First-principles data

DFT (r2SCAN) gives the point defect Al_Ge (next to 1 Ge, 4 Si, 1 V and 4 W) in VW2Ge3Si3 [I4mm] (site fraction 1/12) a lattice constant a of 3.240 Å, a c-axis lattice parameter of 23.98 Å, an average distance from the dopant site to its 10 nearest neighbors of 2.664 Å and a relative change in volume per atom of 0.006 %.
DFT (r2SCAN) gives Cd2HgS2Te [Imm2] a lattice constant a of 4.335 Å, a unit-cell parameter b of 12.98 Å and a c-axis lattice parameter of 6.076 Å.